| formula | space group | system | method | remark | energy of substitution [eV] |
|---|---|---|---|---|---|
| Ga$_{3}$AlPAs$_{3}$ | No. 25 | Si-for-Al substitution, 1 out of 4 | BEEF-vdW | doubtful: it includes the strain energy of another functional's geometry | 1.93 |
| HgWO$_{4}$ (mercury tungstate) | No. 15 | Zn-for-Hg substitution, 1 out of 4 | OFR2 | doubtful: it includes the strain energy of another functional's geometry | -1.80 |
| Zr$_{3}$W$_{3}$Al$_{2}$C$_{4}$ | No. 164 | Hf-for-W substitution (6-fold site), 1 out of 12 | HSE | doubtful | -2.35 |
| V$_{6}$WSi | No. 200 | Hf-for-vanadium substitution, 1 out of 24 | r²SCAN | - | 1.02 |